Calculated properties

melilite-type Be2Y2SiO7 by HSE06 → theoretical band gap 7.00 eV
gadolinium metaborate (GdB3O6) (C2/m) by r2SCAN → formation energy -2.88 eV/atom